Simulation summary

crystal	space group	system	functional	remark	result
LiCd2GaTe4	I-42m	-	DFT-r2SCAN	-	ΔHf -0.7 eV per atom
ordered Ga0.6Al0.4P0.8Sb0.2	R3m, no. 160	-1.5% (11-20) biaxial strain	GFN1-xTB (tight binding)	-	strain-induced change in total energy 4.072 meV per atom; avg. in-plane stress (+ = tension) -1.975 GPa
AgInSn	F-43m, no. 216	-	LAK	-	average DOS within approximately ±0.2 eV of the Fermi level 0.412 states/eV per atom; mean Fermi speed 11.71 10⁵ m/s
CuV2O6	P-1, no. 2	+2% strain applied along the [001] axis	HISS	-	magnetic moment 0.1 μ_B/atom
FeNi4Cu2	C2/m, no. 12	-	DFT-PBEsol	without LO-TO splitting	maximum zone-center phonon frequency (no LO-TO splitting) 284 1/cm
Ba6NiAu	P-31c	-	PET-OMat-S (machine-learned potential)	-	volume per atom 51 Å3/atom
RuOCl2	Immm, no. 71	under an applied pressure of 4 GPa	optB88-vdW	-	average DOS within approximately ±0.2 eV of the Fermi level 0.259 states/eV per atom; mean Fermi speed 6.866 10⁵ m/s
Pb2RuBiO6	Fm-3m, no. 225	using the Ba2RuBiO6 cell parameters	PBEsol+DMFT	-	largest local d moment surviving at long times in the paramagnet 2.410 Bohr magnetons; max. d-shell μ_inst 2.724 Bohr magnetons
AuCu2Li	I-4m2	+0.8% biaxial strain in the (110) plane	DFT-r2SCAN	-	volume per atom 13 Å3/atom
Sc2CuGa3	P3m1	-	N12	-	volume per atom 17 Å3/atom
Mg2GaAl3O8	R3m	+2.4% biaxial strain in the (10-10) plane	evGW0@r²SCAN	-	calculated smallest direct gap 6.291 eV
NaClF6	R-3, no. 148	-	DFT (LDA)	-	volume per atom 11 Å3/atom
RbMoBr6	R-3m, no. 166	-	DFT-HSE06	-	magnetic moment 0.1 μ_B/atom
CdPb3SSe3	Imm2, no. 44	Imm2 atomic arrangement with 50% mixed pairs	DFT-r2SCAN	-	mass density 7.426 g cm⁻³; mean nearest-neighbour distance 2.853 Å; lattice constant a 8.520 Å; b-axis lattice constant 12.09 Å; c-axis length 8.709 Å
ScPS4	P-1, no. 2	-2.25% (001) biaxial strain	DFT (LDA)	-	harmonic mean of the directional hole effective masses 1.146 m₀
Ba4Au2SbP	P2/m	on the lattice of Ba4Au2AsP	DFT-PBEsol	-	polycrystalline shear modulus in the Voigt-Reuss-Hill approximation 13.82 GPa; VRH-averaged elastic modulus E 36.40 GPa; νH 0.317; polycrystalline longitudinal elastic wave velocity vl 2.828 km/s; transverse wave speed cT in a polycrystalline solid 1.464 km/s; Debye temperature from elastic constants 148.8 K